First-principles data

[DFT (r2SCAN)] KBeP3O9 (P212121): average Bader charge of K = 0.91 e, average Bader charge of Be = 1.78 e, average Bader charge of P = 3.88 e, average Bader charge of O = -1.59 e